crystal	method	remark	result
cubic Mo (110) on orthorhombic YF3 (010)	r2SCAN+rVV10	this method failed a lab check: work of separation	work of separation 0.81 J/m²
trigonal Si3N4 (10-10) on cubic InSb (110)	r2SCAN+rVV10 with HSE06 band edges	-	valence offset (film less substrate) -1.79 eV; conduction offset (film less substrate) 4.26 eV
CuGa2 on top of Ge (110)	r2SCAN	-	interface energy 0.62 J/m²
amorphous ZrO2/crystalline W3V interface	r2SCAN	a learned potential made the glass	work function of the parted electrode 4.835 eV; unrelaxed work of separation 3.023 J/m²
Fm-3m ThGe(100) on P213 FeSi(100)	r2SCAN+rVV10	this method failed a lab check: work of separation	work of separation 3.36 J/m²
hexagonal Zn (0001) on TiO2 (101) (P42/mnm)	r2SCAN+rVV10	this method failed a lab check: work of separation	work of separation 0.78 J/m²
Mg2Cu on top of diamond (111)	r2SCAN	-	interface energy 2.86 J/m²
2D heterostructure HfSe3/CdI2	r2SCAN+rVV10	-	binding energy 12.39 meV/Å²; spacing 3.693 Å; interface dipole 0.01 eV
tetragonal TmOI (001) on orthorhombic YCuS2 (101)	r2SCAN+rVV10 with HSE06 band edges	4f levels left out	valence offset (film less substrate) -1.15 eV; conduction offset (film less substrate) 0.21 eV
Fd-3m Si(110) on Fm-3m K2SiF6(110)	r2SCAN+rVV10 with HSE06 band edges	-	valence offset (film less substrate) 6.44 eV; conduction offset (film less substrate) -2.65 eV
Ca5Ge3 on top of c-BN (110)	r2SCAN	-	interface energy 2.45 J/m²
I41/amd TaBO4(100) on Pm-3m PbTiO3(110)	r2SCAN+rVV10 with HSE06 band edges	-	valence offset (film less substrate) -0.85 eV; conduction offset (film less substrate) 1.73 eV